First-principles data

| Compound | System | Method | Remark | ΔE$_{elec}$ of reaction [eV] | Gibbs reaction energy at 200 °C, all gases at 1 bar each [eV] | Gibbs reaction energy at 300 °C, all gases at 1 bar each [eV] | Gibbs reaction energy at 400 °C, all gases at 1 bar each [eV] |
|---|---|---|---|---|---|---|---|
| reaction Ru(dmbd)(CO)3(g) + 15 H2O(g) → Ru(s) + 9 CO2(g) + 20 H2(g) | dmbd: 2,3-dimethylbutadiene | rev-vdW-DF2 | this method missed its lab check, putting depositions too far uphill | 6.65 | -3.38 | -4.73 | -6.13 |
| the reaction MoCl5(g) + 5/2 H2(g) → Mo(s) + 5 HCl(g) | - | optB88-vdW//rev-vdW-DF2 | this method missed its lab check, putting depositions too far uphill | 1.02 | 0.02 | -0.20 | -0.40 |